Simulation summary

isolated neutral C–Na diatomic system, unrestricted formalism, lowest electronic state obtained; scalar-relativistic r2SCAN; expectation value of the S² operator with the atoms 0.07 Å apart 0.76; expectation value of the S² operator with the atoms 0.1 Å apart 0.76; expectation value of the S² operator with the atoms 0.125 Å apart 0.76; expectation value of the S² operator with the atoms 0.15 Å apart 0.77; expectation value of the S² operator with the atoms 0.2 Å apart 0.78; expectation value of the S² operator with the atoms 0.25 Å apart 3.76
amorphous InGaZnO4 of low density (5.53 g/cm³), O atom (bonded to 1 In, 1 Ga and 2 Zn; 2.49 Å from the defect) at an O vacancy holding two H (charge 0; as two H on metals; the missing O was bonded to 2 In, 1 Ga and 1 Zn; nearest metals Ga at 1.7 Å, Zn at 2.1 Å, In at 2.5 Å, In at 2.8 Å and Ga at 2.9 Å); r2SCAN meta-GGA (remark: such values missed their lab check; a learned potential made the glass); C_Q(¹⁷O) 1.60 MHz; electric-field-gradient (EFG) asymmetry η 0.73
gas-phase reaction WCl5(NH2) → WCl4(NH2) + Cl; CCSD(T)//PBE0-D3(BJ); bond dissociation enthalpy (BDE) at 298 K 183.4 kJ mol⁻¹
SiO2-covered Si(001) (model #4), mean line of the regular Si atoms inside the amorphous SiO2 in a stack; r2SCAN ΔSCF on HSE06 geometries (remark: one small model of the interface; the frozen core made Si's shifts 12% too large in test molecules; includes this model's interface dipole); Si 2p CLS vs. mean BE inside the Si 4.19 eV